- α-cristobalite SiO2(101) surface with 4.9 single silanol groups per nm², C atom (in C3H9NSi; bonded to 3 H and N; one of 2 alike) of the adsorbed product of the step O-SiMe2(NMe2)* + H → O-SiMe(NMe2)* + CH4 (earlier: SiMe2(NMe2)2 binds at O-H and loses NMe2 as HNMe2), adsorbate coverage of 0.61 per nm²: r2SCAN ΔSCF on r2SCAN+rVV10 geometries (remark: not checked against measurements; the product may have lower forms) core-level C 1s binding-energy shift (relative to C bonded to 3 H and N in gaseous SiMe2(NMe2)2) 0.21 eV, initial-state part of the C 1s shift (relative to C bonded to 3 H and N in gaseous SiMe2(NMe2)2) 0.83 eV, final-state (screening) part of the C 1s shift (relative to C bonded to 3 H and N in gaseous SiMe2(NMe2)2) -0.62 eV
- Ru(0001) surface with a 1/4 ML p(2×2) oxygen adlayer in hcp hollow sites, C atom (in C9H9O3Ru; bonded to O and Ru, and to 3 Ru of the surface; one of 2 alike) of the adsorbed product of the step Ru(dmbd)(CO)3 → C9H9O3Ru* + H* (Ru(dmbd)(CO)3 dissociates at a C-H bond of one of the diene's methyls; dmbd = 2,3-dimethylbutadiene), adsorbate coverage of 0.99 per nm²: RPBE ΔSCF on r2SCAN+rVV10 geometries (remark: not checked against measurements; the product may have lower forms) core-level C 1s binding-energy shift (relative to C bonded to O and Ru in gaseous Ru(dmbd)(CO)3, after adding the adsorbate-free surface's work function) -2.18 eV
- bare monoclinic HfO2(-111), C atom (bonded to 2 H, C and Ga; C-C 1.53 Å, C-Ga 1.98 Å) of intact adsorbed GaEt3, coverage 0.76 per nm²: PBEsol ΔSCF on r2SCAN+rVV10 geometries (remark: not checked against measurements) core-level C 1s binding-energy shift (relative to C bonded to 2 H, C and Ga in gaseous GaEt3) -1.15 eV
- bare α-Al2O3(0001), C atom (in CH3; bonded to 3 H, and to Al of the surface) of reacted ZnMe2 (split into CH3Zn (on O) and CH3 (on Al)), coverage 0.73 per nm²: PBEsol ΔSCF on r2SCAN+rVV10 geometries (remark: not checked against measurements; other products may be lower) core-level C 1s binding-energy shift (relative to C bonded to 3 H and Zn in gaseous ZnMe2) -2.09 eV
- bare Si(100), with buckled dimers (p(2×2)), C atom (in C6H7; bonded to 3 H and C) of reacted Pt(MeCp)Me3 (split into C8H13Pt (on Si) and CH3 (on Si)), coverage 0.85 per nm²: HSE06 ΔSCF on r2SCAN+rVV10 geometries (remark: not checked against measurements; other products may be lower) core-level C 1s binding-energy shift (relative to C bonded to 3 H and C in gaseous Pt(MeCp)Me3) -0.71 eV
- Mo(110) surface with a 1/2 ML (2×1) oxygen overlayer in threefold sites, C atom (bonded to H, 2 C and Hf; one of 5 alike) of intact adsorbed HfCp(NMe2)3, adsorbate coverage of 0.89 per nm²: PBEsol ΔSCF on r2SCAN+rVV10 geometries (remark: not checked against measurements; at best metastable, as a reacted form is lower; the hole is probably overscreened in this small cell; a charge-transfer final state, so the main line may lie higher) core-level C 1s binding-energy shift (relative to C bonded to H, 2 C and Hf in gaseous HfCp(NMe2)3, after adding the adsorbate-free surface's work function) 0.22 eV